At the r2SCAN+rVV10 level, a (110)-oriented GaAlBi2 surface (space group I-42d, tetragonal) shows a specific surface energy of 0.55 J/m2.
According to DFT-r2SCAN, the (100) surface of Cs12Li5AuTa6O24 (space group Cm) has a specific surface energy of 0.16 J/m2.
According to r2SCAN+rVV10, the (0001) surface of Mg2ScS3 (space group P63/mmc) has a specific surface energy of 1.29 J/m2.
At the DFT-r2SCAN level, a (21-1)-oriented HfZr2TiO8 surface (space group P-1, triclinic) shows a specific surface energy of 1.17 J/m2.
At the r2SCAN+rVV10 level, a (10-10)-oriented Ag6Sn3Ge4Si3P12 surface (space group R3, rhombohedral) (remark: may be polar) shows a specific surface energy of 1.06 J/m2.
According to DFT-r2SCAN, the (01-1) surface of Ca6Pd3RhO12 (space group P-1) has a specific surface energy of 0.91 J/m2.
According to DFT-r2SCAN, a (11-22)-oriented W5ReC6 surface (space group P-62m, hexagonal) has a specific surface energy of 4.03 J/m2.
According to r2SCAN+rVV10, a (410)-oriented RbBaAsSe4 surface (space group Pnma, orthorhombic) has a specific surface energy of 0.28 J/m2.
At the DFT-r2SCAN level, a (11-22)-oriented K7Cu5Si5H10 surface (space group P321, trigonal) (remark: perhaps lowered by a distortion) shows a specific surface energy of 0.07 J/m2.
At the DFT-r2SCAN level, a (11-20)-oriented Y3NiRh2 surface (space group P-3m1, trigonal) (treated as non-magnetic) shows a specific surface energy of 1.29 J/m2.
At the r2SCAN+rVV10 level, a (021)-oriented Cs3AsTe3 surface (space group C2/c, monoclinic) shows a specific surface energy of 0.30 J/m2.
At the r2SCAN+rVV10 level, a (331)-oriented RbAsCl6 surface (space group F-43m, cubic) shows a specific surface energy of 0.15 J/m2.